First-principles data

Formula; Space group; Functional; Remark; Result
GaSi3C3N; Pm; r²SCAN; signs depend on the cell's orientation; "Pockels coefficient (r62) 0.32 pm/V; Pockels coefficient (r53) 0.28 pm/V; Pockels coefficient (r21) 0.19 pm/V; Pockels coefficient (r11) 0.18 pm/V; Pockels coefficient (r33) -0.14 pm/V; Pockels coefficient (r31) 0.11 pm/V"
MgAl4S7; Pmn2_1; r²SCAN; signs depend on the cell's orientation; "Pockels coefficient (r23) 0.61 pm/V; Pockels coefficient (r33) -0.60 pm/V; Pockels coefficient (r13) -0.36 pm/V; Pockels coefficient (r51) -0.32 pm/V; Pockels coefficient (r42) -0.27 pm/V"
Cu2Al2SeS3; C2; r²SCAN; signs depend on the cell's orientation; "Pockels coefficient (r63) 0.36 pm/V; Pockels coefficient (r52) 0.29 pm/V; Pockels coefficient (r22) 0.29 pm/V; Pockels coefficient (r41) 0.23 pm/V; Pockels coefficient (r43) 0.19 pm/V; Pockels coefficient (r32) 0.13 pm/V"
BeS; R3m; r²SCAN; signs depend on the cell's orientation; "Pockels coefficient (r33) 0.29 pm/V; Pockels coefficient (r13) -0.14 pm/V"
Al2CS; P-4m2; r²SCAN; signs depend on the cell's orientation; "Pockels coefficient (r51) -0.36 pm/V; Pockels coefficient (r13) -0.36 pm/V"
InAl2N3; Cc; r²SCAN; signs depend on the cell's orientation; "Pockels coefficient (r42) 0.20 pm/V; Pockels coefficient (r51) 0.19 pm/V"
Al4CON2; I-42m; r²SCAN; signs depend on the cell's orientation; "Pockels coefficient (r41) -0.64 pm/V; Pockels coefficient (r63) -0.62 pm/V"
AlPO4; P21; r²SCAN; signs depend on the cell's orientation; "Pockels coefficient (r22) 0.04 pm/V; Pockels coefficient (r32) -0.03 pm/V"